| Formula | Space group | System | Theory | Remark | Result |
|---|---|---|---|---|---|
| TlMg₂ | P31m, trigonal | neutral hydrogen in an interstitial position (Hᵢ), 54-atom host supercell | r2SCAN meta-GGA | - | DOS within ~0.4 eV of E_F 0.333 states/eV per atom |
| NiMgP | P4/nmm, tetragonal | - | r²SCAN+rVV10 | - | enthalpy of formation -0.6 eV atom⁻¹ |
| IrCa₂Sr(001) | Cmcm, orthorhombic | thickness t = 9.2 Å | mBEEF | - | DOS within ~0.2 eV of E_F 0.461 states/eV per atom |
| TiNb₃Hf₃C₇ | Cm, monoclinic | neutral hafnium vacancy (V_Hf) (site 3 of 3), 42-site supercell, all Δμ = 0 relative to the elemental phases | MACE-MPA-0 (machine-learned potential) | - | E_f 7.0 eV |
| Co₄IrRu | Amm2, orthorhombic | - | r2SCAN meta-GGA | - | theoretical bandgap energy 0.0 eV |
| ScGdGe(100) | I4/mmm, tetragonal | thickness t = 8.4 Å | HSE06 hybrid DFT | - | net magnetic moment μ 2.7 Bohr magnetons per atom |
| Ni₂ScSb | P6₃/mmc, hexagonal | - | PET-OMat-S (machine-learned potential) | - | G_H 50.66 GPa; isotropic Young's modulus in the Voigt–Reuss–Hill (VRH) scheme 134.0 GPa; elastic constant C11 216.1 GPa; elastic constant C12 114.0 GPa; elastic constant C13 87.40 GPa; elastic constant C33 153.8 GPa |
| Ta4Cr3 | P6/mmm | - | PET-OMat-S (machine-learned potential) | - | K_0 223 GPa |
| Mn₂Ge | P6₃/mmc, hexagonal | silver dopant on a manganese site (Ag_Mn) (11-fold site), dopant: Ag, 25% | DFT-LDA | - | DOS within ~0.4 eV of E_F 1.007 states/eV per atom; near-E_F spin polarization -41.11 %; net magnetic moment of the simulation cell (spin only) 9.504 Bohr magnetons; maximum local spin moment 3.275 Bohr magnetons |
| Ca₆SbP₅ | P31m, trigonal | - | PET-OMat-S (machine-learned potential) | - | enthalpy of formation -1.0 eV atom⁻¹ |
| Ag2GeSSe2 | Cmc21 | (100) surface, 12.1 Å film | vdW-DF3-opt2 | doubtful: it includes the strain energy of another functional's geometry | surface energy per unit area 0.2 J/m² |
| CuHfGe₂ | P4/nmm, tetragonal | titanium dopant on a hafnium site (Ti_Hf), substituted fraction x = 1/8 | DFT (PBEsol) | - | DOS within ~0.4 eV of E_F 0.378 states/eV per atom |